Simulation summary

H2 dissociation (H2* → 2 H*) on Mo(321) with 2.4 preadsorbed acac ligands per nm², 1.67 nm² cell, acac: acetylacetonate by rev-vdW-DF2 (remark: this method missed its lab check on clean surfaces' barriers; the clean surface's cell may differ in width) => change in transition-state energy from the clean surface, with both energies relative to the gas 0.08 eV
amorphous InGaZnO4 after 7.7 per nm² O-to-2 F replacements on the bare surface, recoil ejection of InF from the surface, kick along the outward normal to the group InF as a whole with ligands that it shared with its neighbours, which has 2 In-O, 3 In-F and 1 F-Zn bonds to the surface and whose In lies 1.78 Å below the highest atom, 1.16 nm² cell at 0 K by PBEsol on r²SCAN geometries (remark: not checked against measurements; a learned potential made the glass) => rigid separation energy of neutral InF from the surface (no atoms relaxed) 8.84 eV
3C-SiC (F-43m), B on Si's site next to C on Si's site, 3C polytype, charge 0, Cs symmetry, local vibrational mode: the 4th highest of 6, mostly of atoms other than the defect's C and B, in a phonon gap by r2SCAN (remark: its lab check passed, but had no case like this) => harm. freq. 699 cm^-1, harmonic frequency with ¹³C substituted for ¹²C at the defect C atom 698 cm^-1, harmonic LVM frequency ω with ¹³C instead of ¹²C at one neighbour 1.68 Å from the defect C atom 691 cm^-1
Zn2SnO4 (P4122) with H on 3.12% of the O sites (1.5×10²¹ cm⁻³), periodic array of neutral dopants, site beside 3 Zn and 1 Sn, at the undoped r2SCAN lattice, site symmetry 1, no spin-orbit coupling by HSE06 on r²SCAN geometries (remark: this method missed its lab check; the Fermi level is uncertain) => Fermi level relative to the valence band maximum 4.484 eV, blue shift of the absorption edge 1.257 eV
Si-rich hydrogenated amorphous silicon nitride (a-SiN:H, 13 at.% H, Si52N56H16 supercell), reaction Si-N + HBr → Si-Br + H-N of one molecule with one Si-N bond, at one 1.74 Å bond picked for a low transition state and for a low product, with the attacked Si bonded to 2 N and 2 Si, and the leaving N to 1 H and 2 Si at angles of 113° and 138° to the bond by r²SCAN+rVV10 (remark: the glass is a bond-switching model) => zero-point correction ΔE_ZPE for the intact molecule adjacent to the bond before reaction (vs. isolated molecule and pristine glass) 0.03 eV
YAG (Y3Al5O12) (Ia-3d), interstitial Ag by r2SCAN (remark: the spin is unsure; a lower state may be missing; the guest may have taken a host atom's site) => number of unpaired electrons in the -1 charge state 0.0
(101) surface of α-cristobalite SiO2 with 4.9 Q³ silanols/nm², band of the symmetric N-C stretch of CH3 bonded to N (mixed with the rock of CH3 bonded to N; Si-N stretch of N bonded to two C and Si; the higher in wavenumber of 2 such; one mode per cell) at the reacting site after the step O-SiMe3* + SiH(NMe2)3 → O-SiH(NMe2)2* + SiMe3(NMe2) (earlier: SiMe3(NMe2) binds at O-H and loses NMe2 as HNMe2), slab model with a cell area of 1.6 nm² by PBEsol (remark: such values missed their lab check in r2SCAN+rVV10; the product may have lower forms) => harm. freq. 1000 cm^-1
am-In2O3, O atom (neighbours In at 2.07 Å (which has 4 O), In at 2.14 Å (5 O), In at 2.19 Å (6 O), In at 2.25 Å (5 O); 2.76 Å from the defect) at interstitial H (charge -1; as H on metal; nearest metals In at 1.9 Å, In at 2.8 Å, In at 2.8 Å, In at 3.1 Å and In at 3.5 Å) by LAK ΔSCF on r²SCAN geometries (remark: not checked against measurements; a learned potential made the glass; usually not the lowest form at this charge; without the cell's charged background, about 0.2 eV higher per unit of positive charge) => O 1s core-level shift (CLS) from the mean O binding energy in the pristine film 0.35 eV
MoN (Pnma), platinum diffusion by exchange with a vacancy, on the Mo site, paired with a V_Mo, axes b < c < a by RPBE on r²SCAN geometries (remark: not checked against measurements; the perfect host can distort, which makes this less sure; a structure wasn't relaxed in its final electronic state; activation energies built on it missed their lab check) => diffusion barrier along [010] 2.79 eV, upper estimate of the hopping barrier for two-dimensional migration within the (100) plane 2.89 eV, upper-bound activation energy for migration in three dimensions 3.02 eV
interstitial H near the a-La2O3/a-SiO2 interface, in amorphous La2O3, 5.5 Å away from interface 1, relaxed coordination 1 × La + 1 × O in charge state +2 and 4 × La in charge state -1 by HISS (remark: one site in one model; includes a wider rearrangement of the stack; the H stays a proton, with its electrons on the stack's own atoms; not converged with the cell's size; its depth differs with its charge; the same calculation in HSE06 missed its lab check) => effective correlation energy U_eff at charge state +1 4.53 eV, effective correlation energy U_eff at charge state 0 -2.44 eV
amorphous Al2O3 (7.2 F nm⁻²), ligand transfer F* + HCOOH → HCOO* + HF, which hands HCOO to a top Al atom (originally bonded to 2 O and 2 F), in-plane supercell area: 1.11 nm2 by RPBE//r²SCAN+rVV10 (remark: not checked against measurements; one patch of a glass that a learned potential made; the surface is metastable, as it has a lower form) => energy of the most strongly bound state found relative to the separated reactants -0.77 eV
interstitial H near the interfaces of Hf0.5Zr0.5O2 on an interfacial SiO2 layer on Si(001), 1.7 Å into the amorphous SiO2 from interface 2, the first interface of SiO2 with Hf0.5Zr0.5O2, bonded to 1 O at charge +1, bonded to 2 Hf at charge -1, Fermi level at the VBM of Si, against H2 molecules by HSE06 (remark: one site in one model; not checked against measurements) => formation energy (q = +1) -0.27 eV, formation energy (q = 0) 2.53 eV
oxidative addition reaction Pt(CH3)2(CO)2 + CH4 → PtH(CH3)3(CO)2 in the gas phase by transition-state theory with Eckart tunneling on CCSD(T)//ωB97X-D3(BJ) (remark: the same calculation in ωB97M-V missed its lab check on rates; may be far slower at low pressure; its basis overbinds saddles with such heavy atoms, so the barrier is probably too low) => decadic logarithm of the reaction rate constant in cm³ per molecule per second at 100 °C in the high-pressure limit -44.6, decadic logarithm of the reaction rate constant in cm³ per molecule per second at 200 °C in the high-pressure limit -37.9, decadic logarithm of the reaction rate constant in cm³ per molecule per second at 300 °C in the high-pressure limit -33.5, decadic logarithm of the reaction rate constant in cm³ per molecule per second at 400 °C in the high-pressure limit -30.4
cubic Y2O3 (Ia-3), Zr on Y's site next to Zr on Y's site, in its lowest form at each charge by r2SCAN (remark: the supercell may bias an open shell's anisotropy; not checked against measurements) => minimum eigenvalue of the elastic dipole tensor P(q = -1), electron chemical potential at the VBM (positive for a defect that expands the host) -8.3 eV, intermediate principal value of the elastic dipole tensor (positive = expansive) for charge state -1, Fermi level at the VBM -5.1 eV, largest eigenvalue of the defect force-dipole tensor at charge -1, with the Fermi level at the valence band edge (positive when the defect expands the lattice) -2.0 eV
m-ZrO2 (001) slab in vacuum (P21/c, 6 cation layers), dopants in the second cation layer: 2 Y for Zr and 1 O vacancy in a bare 2×1 cell of 54 Å² by r²SCAN on r²SCAN+rVV10 geometries (remark: not checked against measurements; includes a lasting rearrangement of the host) => solution energy E_sol with respect to C-type Y2O3 and monoclinic ZrO2 -0.048 eV per Y, vacuum-level offset of the doped film minus that of the undoped film (dopant-side face relative to the opposite face) -0.57 eV
MgZnO2 (Pmc21) with Mo on 6.25% of the Zn sites (1.3×10²¹ cm⁻³), ordered alloy, periodic array of neutral dopants, at the undoped r2SCAN lattice, site symmetry 1, no spin-orbit coupling by LAK on r²SCAN geometries (remark: not checked against measurements; another form is close in energy, and other methods may prefer it; its carriers are neither clearly free nor bound) => calculated centre of gravity of the lowest majority-spin impurity band in the gap above the valence-band edge 1.89 eV, calculated lower edge of the lowest majority-spin in-gap impurity band relative to the VBM 1.80 eV, calculated upper band edge of the lowest majority-channel dopant band within the bandgap, referenced to the VBM 1.99 eV, filling fraction of the lowest in-gap impurity band in the majority spin channel 100 %, Mo weight of the lowest majority-spin impurity band in the band gap 79 %, Mo-neighbor fraction of the lowest majority-spin IB in the gap 16 %
a-Ga-Zn-O (cation ratio Ga:Zn = 5:1), hydroxyl's O at interstitial H (charge +1) by r²SCAN with half a core hole (remark: such values missed their lab check; a learned potential made the glass; some sites include a lasting rearrangement of the glass) => O K-edge XAS centroid shift std. dev. (1σ, 33 sites) 0.28 eV, average defect-induced shift in the spectral centroid of the O K edge, same atom with and without the defect, for the 24 absorbing sites bonded to 2 Ga 1.46 eV, defect-induced shift of the O K-edge XANES centroid for the same atom (mean of the 3 sites with 2 Ga + 1 Zn coordination) 1.00 eV, defect-induced shift of the O K-edge XANES centroid for the same atom (mean of the 4 sites with 1 Ga + 1 Zn coordination) 1.26 eV
Li-Nb co-doped h-BN-like GaN (4.17% Li, 4.17% Nb of cation sites), constrained to be planar, unstressed, disorder represented by a single Ga44Li2Nb2N48 quasirandom cell by r²SCAN+rVV10 (remark: the same calculation in HSE06 missed its lab check) => calculated bandgap energy (counting any defect levels) 1.8 eV
a-In-Ga-O (cation ratio In:Ga = 1:5), Ga atom (bonded to 6 O; to 5 O without the defect; 2.67 Å from the defect) at interstitial H (charge -1; as a hydroxyl; nearest metals Ga at 2.3 Å, Ga at 2.7 Å, Ga at 2.7 Å, Ga at 2.7 Å and In at 2.8 Å) by LAK on r²SCAN geometries (remark: such values missed their lab check; a learned potential made the glass; metals trap two of the electrons, and in HSE06 such forms are almost never as stable as charge +1; includes a lasting rearrangement of the glass) => ⁷¹Ga QCC (C_Q) 24.9 MHz
Si(CH3)4 + GeH4 → SiH(CH3)3 + GeH3CH3 ligand-exchange transition state in the gas phase, reaction path with 2S+1 = 1 by ωB97X-D3(BJ) => imaginary-mode wavenumber (magnitude) 444 cm^-1, Si···Ge separation in the additional bonding contact between the reactants 2.72 Å, Si–Ge Mayer BO (additional inter-reactant bond) 0.32, Hirshfeld group charge Q of the atoms originating from the first reactant -0.07 e
amorphous mixed oxide of indium, gallium and zinc in the atomic proportions 1:3:6, Ga atom (bonded to 4 O; 3.47 Å from the defect) at an O vacancy (charge 0; the missing O was bonded to 2 Ga and 2 Zn; nearest metals Ga at 1.5 Å, Zn at 1.6 Å, Zn at 2.3 Å, Ga at 2.7 Å and Ga at 3.5 Å) by HSE06 on r²SCAN geometries (remark: such values missed their lab check; a learned potential made the glass) => ⁷¹Ga QCC (C_Q) -21.5 MHz
tetragonal polymorph of ZrO2 (P42/nmc), in-plane cell vectors of the polar phase's (101) plane scaled by -3% biaxial strain, own orientation of lowest energy by LDA (remark: the same calculation in r2SCAN+rVV10 missed its lab check) => energy above the polar Pca2_1 film -0.2 meV per formula unit
clean C54-TiSi2(001) slab, surface Ti atom (bonded to H and 8 Si; 0.1 Å below the adsorbate-free surface's top heavy atom) beside intact adsorbed W(NtBu)2(NMe2)2, surface coverage 0.64 nm⁻² by RPBE ΔSCF on r²SCAN+rVV10 geometries (remark: its lab check passed, but had no case like this; the thin slab distorts; the surface is metastable, as it has a lower form; partly dissociated, with a bond stretched by over 18%; its calibration, in a metal, may not carry over; a bond of the surface opens) => Ti 2p3/2 BE (vs. EF, one-point calibration to experiment) 453.60 eV
amorphous HfO2 with an OH surface density of 6.7 per nm², recoil ejection of Hf from the surface, Hf bonded to 7 O atoms of the slab and 4.27 Å lower than the highest atom, initial velocity along the outward normal, 1.19 nm² supercell, T = 0 K by PBEsol on r²SCAN geometries (remark: not checked against measurements; a learned potential made the glass) => frozen-geometry removal energy E_rem of neutral Hf 24.66 eV